solid Hf2(C7H17N2O)2(OEt)6 (C7H17N2O has SMILES CN(C)CC([O-])CN(C)C), molecular crystal, space group P-1, 2 formula units per primitive cell, hypothetical packing copied from the Ti analogue, an ordered model of a disordered crystal | rev-vdW-DF2 | Hf-O bond length (avg.) 2.050 Å | Hf-N bond length (avg.) 2.512 Å | mean d(Hf···Hf), bridged 3.528 Å | shortest intermolecular d(O···H) 2.34 Å | shortest intermolecular d(C···H) 2.65 Å | closest intermolecular H···H contact 2.19 Å